MgBiSbSe4 in C2/m, +2% uniaxial strain along [100], other dimensions held
functional: DFT-PBE
elastic strain energy: 1.614 meV per atom
uniaxial stress σ (positive in tension): 0.925 GPa

niobium arsenide in I41md, tetragonal
functional: DFT-PBEsol
G_Hill: 90.06 GPa
aggregate Young's modulus Y (VRH): 231.1 GPa
C11: 290.7 GPa
C12: 160.1 GPa
C13: 115.3 GPa
C33: 249.3 GPa

1T-titanium diselenide in P-3m1, trigonal
functional: PBE+D3(BJ)
unit-cell parameter a: 3.483 angstrom
c lattice constant: 5.862 angstrom
ρ: 5.551 g/cc
average nearest-neighbor distance: 2.541 angstrom
measured: a = 3.53, c = 6 Å (CdI2 type), density 5.26 g/cm³ (hexagonal)

CaMgGe in F-43m, cubic, -1% isotropic strain within the (111) plane
functional: GW (G₀W₀@PBE)
calculated minimum vertical band gap: 1.634 eV

SnSi6C3 in Cm, monoclinic, P = 9 GPa
functional: DFT-r2SCAN
electronic density of states near the Fermi level (within about 0.2 eV): 0.186 states/eV per atom

zinc blende SiGe
functional: DFT-PBEsol
νH: 0.212
Vickers hardness HV from an empirical formula: 8.681 GPa
polycrystalline longitudinal sound velocity: 6.324 km s⁻¹
S-wave velocity of the polycrystalline material: 3.822 km s⁻¹
Debye temperature from elastic constants: 454.1 K

InGa3O6 in Cm, monoclinic, P = 3 GPa
functional: DFT-PBEsol
average electron effective mass: 0.21 m₀

ScAlN2 in Cm, +3% uniaxial strain along [001]
functional: DFT-PBE
calculated band gap: 3.18 eV